{"compound": "uncovered (0001) face of ruthenium", "system": "surface Ru atom (bonded to H and 9 Ru; level with the adsorbate-free surface's top heavy atom; one of 2 alike) beside reacted SiH2(NMe2)2 (split into C4H13N2Si (on Ru) and H (on Ru)), areal coverage of 0.99 per square nanometer", "method": "RPBE ΔSCF on r2SCAN+rVV10 geometries", "remark": "its lab check passed, but had no case like this; other products may be lower", "Ru 3d5/2 binding energy (referenced to the Fermi level, calibrated to one measured line) [eV]": 279.69, "Ru 3d5/2 relative binding energy (substrate line set to zero) [eV]": -0.31}
{"compound": "Si(100)-(2×1), with one H on each dimer atom", "system": "etch step (*Si)2Si(OH)2 + H2O(g) + H2O(g) → (*Si)Si(OH)3 + *SiH + H2O(g) (H2O breaking the Si-Si back bond, with a second H2O as the proton's relay; once the site has reacted with 1 H2O), 1.18 nm² cell", "method": "r2SCAN+rVV10", "lower bound for the TS imaginary mode (magnitude) [cm⁻¹]": 101}
{"compound": "Si(NSi2H6)⁻(g) → Si⁻(g) + NSi2H6(g)", "method": "ωB97M-V//ωB97X-D3(BJ)", "remark": "not checked against measurements", "D(0 K) [eV]": 4.04}
{"compound": "amorphous InGaZnO4 (cooled at 3 K/ps)", "system": "O atom (bonded to 2 In and 2 Zn; 2.83 Å from the defect) at an O vacancy holding two H (charge +2; as one H on metal and a hydroxyl; the missing O was bonded to 2 In and 1 Zn; nearest metals In at 2.1 Å, Zn at 2.1 Å, In at 2.2 Å, Ga at 2.9 Å and Zn at 3.4 Å)", "method": "r2SCAN", "remark": "such values missed their lab check; a learned potential made the glass", "C_Q (e²qQ/h) of ¹⁷O [MHz]": -2.41, "quadrupole asymmetry parameter η": 0.74}
{"compound": "aqueous cleavage of the Si-N bond of Si(SiH3)(NH2)2-NHSiH3 (a cluster model of silicon-rich nitride) by OH⁻", "system": "extra explicit waters: 3, etchant: 1 M, mechanism: associative", "method": "B3LYP-D4/C-PCM", "remark": "this method missed its lab check; ωB97M-V's Si-N barriers are far below those from measured etch rates", "rise in G at 25 °C evaluated between the same two points as the ωB97M-V barrier [kJ mol⁻¹]": 67.8}
{"compound": "rock salt GaN with Zn on 16.7% of the cation sites and Nb on 8.33% of the cation sites", "system": "stress-free, one quasi-random Ga36Zn8Nb4N48 cell", "method": "LDA", "remark": "the same calculation in HSE06 missed its lab check", "calculated band gap (counting any defect levels) [eV]": 1.00}
{"compound": "β-Si3N4", "system": "Fe replacing Si, charge 0, spin 2, about Cs symmetry, nucleus: N with 2 Si at 1.70 to 1.71 Å and 1 Fe at 1.86 Å, 1.86 Å from the atom with the most spin, mean of 2 alike", "method": "DD-PBE0 on HSE06 geometries", "remark": "the ground state is unsure", "¹⁴N isotropic hyperfine coupling constant [MHz]": 5.89, "¹⁴N dipolar HFCC A_dip (A∥ = A_iso + 2A_dip) [MHz]": 1.44, "¹⁴N nuclear quadrupole coupling constant [MHz]": -0.85, "Voronoi atomic spin population ρ [electrons]": 0.142}
{"compound": "thiophene adsorbed on bare W(110)", "system": "coverage 0.88 per nm², intact", "method": "vdW-DF2", "remark": "the same calculation in r2SCAN+rVV10 missed its lab check; at best metastable, as a reacted form is lower in r2SCAN+rVV10", "adsorption energy (negative if bound) [eV]": -1.33}
{"compound": "free-standing (111) slab of cubic (Fm-3m) HfO2 with 5 cation layers", "system": "at +1.5% biaxial strain, bare, held to its symmetry", "method": "r2SCAN on r2SCAN+rVV10 geometries", "remark": "not checked against measurements; keeps its phase only while its symmetry is held", "surface energy γ (mean of both faces, relative to the equally strained crystal) [J/m^2]": 1.23, "energy relative to the unstrained bulk monoclinic (P21/c) phase [meV per cation]": 592.3, "absolute electrostatic potential energy difference between the vacuum regions on either side of the slab [eV]": 0.00}
{"compound": "amorphous Ga-Zn oxide (Ga:Zn = 1:2)", "system": "O atom (bonded to 1 Ga and 3 Zn; 3.95 Å from the defect) at interstitial H (charge -1; as H on metal; nearest metals Zn at 1.6 Å, Zn at 1.8 Å, Ga at 2.8 Å, Ga at 2.9 Å and Ga at 3.1 Å)", "method": "r2SCAN", "remark": "not checked against measurements; a learned potential made the glass; usually not the lowest form at this charge; without the cell's charged background, about 0.2 eV higher per unit of positive charge; with the core hole its sign may differ", "O 1s XPS binding energy shift (initial-state approximation) referenced to the mean of all O sites in the defect-free film [eV]": 0.37, "initial-state oxygen 1s core-electron binding energy minus that of the same atom without the defect [eV]": -0.01}
{"compound": "2H-AlN", "system": "Ge replacing N, charge 0, spin 1/2, about C1 symmetry, nucleus: Al with 3 N at 1.85 to 1.88 Å and 1 Ge at 2.28 Å, 2.28 Å from the atom with the most spin", "method": "HSE06", "remark": "the isotropic part lacks core polarization", "a_iso(²⁷Al) [MHz]": 106, "axial hyperfine coupling constant b of ²⁷Al with A∥ = a + 2b [MHz]": 18.1}
{"compound": "the reaction TaF5(g) + 39/4 SiH2Cl2(g) → TaSi2(s) + 5/4 SiF4(g) + 13/2 SiHCl3(g) + 13/2 H2(g)", "method": "ωB97M(2) with measured sublimation enthalpies and rev-vdW-DF2's formation energy of the solid", "remark": "the same calculation in ωB97M-V missed its lab check", "ΔH(298 K) of reaction [eV]": -3.46}